{"formula": "potassium strontium protactinium telluride K₃Sr₂PaTe₆", "sg": "C2/m", "xc": "r2SCAN+SOC", "valence spin splitting [meV]": 0.00, "valence spin splitting coefficient α [eV Å]": 0.00, "conduction spin splitting [meV]": 0.00, "conduction spin splitting coefficient α [eV Å]": 0.00}
{"formula": "YHBrCl", "sg": "R3m", "xc": "r2SCAN+SOC", "valence spin splitting [meV]": 78, "valence spin splitting coefficient α [eV Å]": 0.45, "conduction spin splitting [meV]": 12}
{"formula": "K2CdGeSe4", "sg": "I-4", "xc": "r2SCAN+SOC", "valence spin splitting [meV]": 21, "valence spin splitting coefficient α [eV Å]": 0.26, "conduction spin splitting [meV]": 0.00}
{"formula": "lanthanum sulfide La₁₀S₁₉", "sg": "P4₂/n", "xc": "r2SCAN+SOC", "valence spin splitting [meV]": 0.00, "valence spin splitting coefficient α [eV Å]": 0.00, "conduction spin splitting [meV]": 0.00, "conduction spin splitting coefficient α [eV Å]": 0.00}